First-principles data

Crystal & Symmetry & Case & Functional & Remark & Result \\
\hline
Hf2Ni2Sn & P42/mnm & (100) surface, 14.0 Å film & HSE06 & - & calculated band gap 0.00 eV \\
InPt4Sr2Zn3 & P-4m2, no. 115 & neutral V_Sr defect, cell size N_atoms = 30 & HSE06 & - & density of states within about 0.4 eV of the Fermi level 0.267 states/eV per atom \\
Ba2SiTe4 & P21/m, no. 11 & - & GW (G₀W₀@r2SCAN) & - & calculated widest gap near the Fermi level 2.194 eV; calculated gap between filled and empty levels 2.194 eV \\
stannite Cu2HgSiTe4 & I-42m & Mo substituting for Cu, 1 in 8 & r²SCAN & - & lattice constant a 6.207 Å; lattice constant c 11.83 Å; mean distance from the doped site to its 4 nearest neighbours 2.618 Å; change in volume per atom 1.694 % \\
Ca3Sn & P63/mmc & - & PBEsol & - & lowest optical phonon at the zone centre (negative if imaginary) -33.57 cm⁻¹ \\
MoNb4W5 & P4/mmm, no. 123 & - & SevenNet-l3i5 (machine-learned potential) & without LO-TO splitting & highest zone-center phonon 208 cm⁻¹ \\
In2SeTe & R-3m, no. 166 & neutral Se_Te defect, cell size N_atoms = 28 & PBEsol & - & density of states within about 0.4 eV of the Fermi level 0.472 states/eV per atom \\
BaPd5Au7 & Imm2 & Pt substituting for Pd (next to 7 Au and 3 Pd), 10% Pt & r²SCAN & - & lattice constant a 5.497 Å; lattice constant b 9.355 Å; lattice constant c 9.353 Å; mean distance from the doped site to its 10 nearest neighbours 2.783 Å; change in volume per atom 0.062 % \\